DFT results

formula, symmetry, theory, remark, bulk over shear modulus, longitudinal sound speed [km/s], transverse sound speed [km/s], mean sound speed [km/s], Debye temperature [K], minimum lattice thermal conductivity [W/(m K)]
Y-Rh-Au compound YRhAu2, P4/mmm, r²SCAN, "metallic, and in good metals electrons carry most of the heat", 3.01, 3.90, 1.87, 2.11, 239, 0.62
HfZr2Fe2Pd2As4, Pm, r²SCAN, "metallic, and in good metals electrons carry most of the heat", 2.04, 4.90, 2.67, 2.97, 341, 0.84
Ba3Ni2Sb4 (barium nickel antimonide), C2/m, r2SCAN+rVV10, "metallic, and in good metals electrons carry most of the heat", 1.68, 3.26, 1.88, 2.08, 196, 0.39
LaAuO2 (lanthanum gold oxide), R-3m, r²SCAN, -, 5.39, 4.09, 1.58, 1.79, 198, 0.56